First-principles data

The reaction Ge-Se + HF → Ge-F + H-Se of one molecule with one Ge-Se bond in GeSe (amorphous) (at one 2.37 Å bond picked for a low transition state, with the attacked Ge bonded to 2 Se and 2 Ge, and the leaving Se to 2 Ge at an angle of 113° to the bond, at the transition state) was studied in r2SCAN+rVV10 (remark: a learned potential made the glass; other bonds change too; the highest of 2 saddles; the attacked bond doesn't fully break), where its atoms-in-molecules (AIM) charge on the Ge undergoing attack equals 0.72 e, its net atomic charge of the leaving Se from Bader analysis equals -0.19 e, its net atomic charge of the molecule's F from Bader analysis equals -0.80 e and its QTAIM charge of the transferred H atom equals 0.00 e.